Simulation summary

At the hybrid DFT (HSE06) level, the (110) facet of Ca-Bi compound CaBi (P4/mmm) (5.2 Å slab) shows an average DOS within approximately ±0.2 eV of the Fermi level of 0.863 states/eV per atom.